| crystal | symmetry | case | functional | remark | result |
|---|---|---|---|---|---|
| K3NaMg2Si2O8 | C2 | - | DFT-HSE06 | - | computed lowest direct bandgap 5.51 eV |
| orthorhombic LaMoO₃ | Cmcm, orthorhombic | - | r²SCAN+DMFT at 600 K with no U on the anions | as a metal, which may be false | ratio of DMFT to DFT optical spectral weight up to 0.5 eV 9 %; T_vis of a 10 nm metal film from DMFT 79 %; DMFT solar absorptance of a flat metal surface 80 %; α_DMFT(λ = 633 nm) 9.5 per μm; reflectance at a wavelength of 633 nm from dynamical mean-field theory 18 %; paramagnetic-phase gap from DMFT optics 0.0 eV |
| Ac5InTe4 | I4/m | - | r²SCAN+rVV10 | - | crystallographic density Dx 7.67 g cm⁻³; energy above the convex hull of competing phases -1 meV/atom; energy of cohesion 4.73 eV atom⁻¹; DOS(EF) 0.39 per eV per atom |
| TaNb5C6 | C2/m | - | DFT-r2SCAN | - | spectral bandwidth of optical hyperbolicity 0.00 eV; C* value in CIELAB colour space 13; lightness index L* 72; colour coordinate a* 3; b* component in CIE L*a*b* color space 13; smallest eigenvalue of the plasma frequency tensor 6.76 eV |
| orthorhombic CsCuO | Cmcm, orthorhombic | temperature: 600, bands: hse06, carriers: holes, doping: 19 | perturbation theory (r²SCAN+U) | - | ε∞ used in AMSET 3.5 |
| orthorhombic Ba₃AlO₄F | Pnma, orthorhombic | - | DFT-r2SCAN | - | volume per atom 17.3 Å³ per atom |
| orthorhombic Cd₄OS₃ | Pmn2₁, orthorhombic | - | HSE06 with spin-orbit coupling where it matters, averaged at 300 K, over all directions | - | average effective mass of holes with the HSE06 hybrid functional 1.15 m_e |
| cubic BiIrS | P2₁3, cubic | temperature: 300 | derived from AMSET without the carriers' screening of phonons (r²SCAN's bands fitted to HSE06's, with spin-orbit coupling), and from the phonons' Boltzmann equation (r²SCAN+rVV10) | - | maximum p-type thermoelectric figure of merit at 600 K (κL scaled from 300 K) 0.31 |
| rhombohedral Mg₄Si₃As₆Te | R3, rhombohedral | - | r²SCANh | - | total magnetic moment per atom 0.00 μ_B/atom |
| BiAsO3 | P213 | - | a calculation of effective masses (r²SCAN on HSE06's structure, without spin-orbit coupling) | - | electron density-of-states effective mass 4.80 m_e; hole DOS mass 14.60 m_e; mean hole effective mass mh* 6.84 m_e; closest approach in energy of the next band to the lowest conduction band in the vicinity of the CBM 0.00 eV; electron effective mass in the lightest direction 2.04 m_e; largest principal value of the conduction-band effective mass tensor 2.04 m_e |
| Pt2AlO2 | P-3m1 | - | DFT-r2SCAN | - | volume per atom 11.5 Å³ per atom |
| hexagonal LaBeSi | P6₃/mmc, hexagonal | (0001)-oriented surface | DFT-r2SCAN | - | specific surface energy 1.52 J/m^2 |
| orthorhombic InAlO₃ | Pnma, orthorhombic | - | DFT-r2SCAN | - | ΔHf -2.56 eV atom⁻¹ |
| tetragonal La₂SnTe | P4/mmm, tetragonal | - | DFT-r2SCAN | - | shear modulus 28 GPa; modulus of elasticity in tension 71 GPa |
| hexagonal Nb₄CAs₃ | P6₃/mmc, hexagonal | - | DFT-r2SCAN | - | volume per atom 16.0 Å³ per atom |
| Zn8Se7S | F-43m | - | a calculation of effective masses (r²SCAN on HSE06's structure, without spin-orbit coupling) | - | abs(Ec↑ − Ec↓) 0.00 eV; CB to CB+1 separation ΔE at the CBM k-point 1.16 eV; smallest energy separation to the next band among states near the valence band maximum 0.00 eV; hole effective mass in the lightest direction 0.68 m_e; highest hole effective mass in any crystal direction 0.68 m_e; magnitude of the exchange splitting of the valence band edge 0.00 eV |
| triclinic BiAl₂SbP₂TeS₈ | P1, triclinic | - | DFT-HSE06 | - | computed band gap 0.47 eV |
| zircon-type yttrium arsenate | - | - | DFT-r2SCAN | - | average sound velocity vm 3.86 km s⁻¹; highest acoustic velocity v_max over all propagation directions 8.25 km s⁻¹; minimum acoustic velocity v_min over all propagation directions 2.03 km s⁻¹; polycrystalline specific acoustic impedance ρv_L 32.5 MRayl; minimum lattice thermal conductivity at 300 K (Cahill model) 1.14 W/(m K) |
| Cs2Nd2(SeO3)(TeO3)I4 | P21/m | - | DFT-HSE06 | 4f moments left out | total magnetic moment per atom 0.00 μ_B/atom |
| hexagonal Sc₃Pt₈In₁₉ | P6₃/mmc, hexagonal | - | DFT-r2SCAN | - | crystallographic density Dx 9.97 g cm⁻³; energy above the convex hull of competing phases 65 meV/atom; energy of cohesion 4.00 eV atom⁻¹; DOS(EF) 0.41 per eV per atom |
| tetragonal CuBe₂GaTe₄ | I4̄, tetragonal | (100)-oriented surface | DFT-r2SCAN | - | specific surface energy 0.72 J/m^2 |
| K3TeSeSCl | Pm | (011) surface | r²SCAN+rVV10 | - | specific surface energy 0.29 J/m^2 |
| orthorhombic CaCo₂Sb₂O₈ | Cmc2₁, orthorhombic | - | r²SCAN+U | - | crystallographic density Dx 5.31 g cm⁻³; energy above the convex hull of competing phases 90 meV/atom |
| tetragonal HgBe₄I₁₀ | I4̄, tetragonal | - | DFT-r2SCAN | - | volume per atom 51.3 Å³ per atom |
| cubic Hf₆InSb | Pm3̄, cubic | (211)-oriented surface | DFT-r2SCAN | - | specific surface energy 1.58 J/m^2 |
| rhombohedral CoSc₆AlO₁₂ | R3̄, rhombohedral | - | DFT-r2SCAN | - | volume per atom 11.0 Å³ per atom |
| monoclinic CaLuHf₂N₄ | P2/m, monoclinic | - | r²SCAN, for the best-conducting or the mean polarisation | - | first plasmon energy Ep (best-conducting or mean polarisation) 1.87 eV |
| NaIrO2 | R-3m | (10-17) surface | DFT-r2SCAN | - | specific surface energy 1.26 J/m^2 |
| rhombohedral NiPtO₂ | R3̄m, rhombohedral | - | r²SCAN+U | - | crystallographic density Dx 10.96 g cm⁻³; energy above the convex hull of competing phases 3 meV/atom; DOS(EF) 0.35 per eV per atom |
| tetragonal CaAu₂Si₂ | I4/mmm, tetragonal | - | DFT-r2SCAN | - | total magnetic moment per atom 0.00 μ_B/atom |
| Li2PbSnBi4Sb2 | R3m | - | r²SCAN+rVV10 | - | crystallographic density Dx 7.73 g cm⁻³; energy above the convex hull of competing phases 19 meV/atom; energy of cohesion 2.75 eV atom⁻¹; DOS(EF) 0.06 per eV per atom |
| trigonal Mg₂Ti₃O₈ | P31c, trigonal | - | r²SCANh | - | ΔHf -3.25 eV atom⁻¹ |